First-principles data

Q: What does HSE12s give for a nanosheet of ZnSnO3 (two layers, parallel, O over O) (remark: doubtful)?
A: The CBM depth below vacuum is 6.35 eV.

Q: What does HISS give for a nanosheet of GaAlSeS (two layers, parallel, Se over S) (remark: doubtful)?
A: The CBM depth below vacuum is 3.21 eV.